Simulation summary

crystal  space group  functional  result  expt.
Mg(SCN)2  P21/c  r²SCAN  density 1.76 g/cm³; energy above competing phases 198 meV/atom; cohesive energy 4.92 eV/atom  -
PrAcO2Te  P4/nmm  r²SCAN  density 7.52 g/cm³; energy above competing phases 9 meV/atom  -
Ga3SbO7  R-3c  r²SCAN  density 6.01 g/cm³; energy above competing phases 134 meV/atom; cohesive energy 4.61 eV/atom  -
LiCaAl6  Fm-3m  r²SCAN  density 2.41 g/cm³; energy above competing phases 107 meV/atom; cohesive energy 3.23 eV/atom; states at Fermi level 0.27 per eV per atom  -
In9HgNi2  P6/mmm  r²SCAN  density 8.02 g/cm³; cohesive energy 2.71 eV/atom; states at Fermi level 0.23 per eV per atom  -
delafossite GaCuO2  -  r2SCAN+rVV10  density 6.36 g/cm³; energy above competing phases -13 meV/atom; cohesive energy 4.77 eV/atom  density = 6.034 g/cm³ (X-ray)
GeBr2  P-3m1  r2SCAN+rVV10  density 4.43 g/cm³; cohesive energy 2.89 eV/atom  -
Cd2MgY  Fm-3m  r²SCAN  density 6.10 g/cm³; energy above competing phases -44 meV/atom; cohesive energy 2.34 eV/atom; states at Fermi level 0.32 per eV per atom  -
LiP3S2  P-3m1  r²SCAN  density 2.91 g/cm³; energy above competing phases 354 meV/atom; cohesive energy 3.13 eV/atom; states at Fermi level 0.15 per eV per atom  -
MgLa3  Pm-3m  r2SCAN+rVV10  density 5.52 g/cm³; energy above competing phases 25 meV/atom; cohesive energy 3.66 eV/atom; states at Fermi level 1.18 per eV per atom  -
AuBaTeF  P4/nmm  r2SCAN+rVV10  density 8.37 g/cm³; energy above competing phases 55 meV/atom; cohesive energy 4.45 eV/atom  -
Sn2SbCl  R-3m  r²SCAN  density 5.44 g/cm³; energy above competing phases 132 meV/atom; cohesive energy 2.90 eV/atom; states at Fermi level 0.02 per eV per atom  -
ZrOsBe  Pnma  GGA-PBEsol  density 11.26 g/cm³; states at Fermi level 0.42 per eV per atom  -
PbSeO3  R3m  r2SCAN+rVV10  density 6.77 g/cm³; energy above competing phases 44 meV/atom; cohesive energy 3.99 eV/atom  PbSeO3 (monoclinic, P21/m): density = 7 g/cm³ (298 K)
Th2SiN2  I4/mmm  r²SCAN  density 8.20 g/cm³; energy above competing phases 174 meV/atom; cohesive energy 6.53 eV/atom; states at Fermi level 0.31 per eV per atom  -
MgCd(SCN)4  Pc  r²SCAN  density 1.73 g/cm³; cohesive energy 4.67 eV/atom  -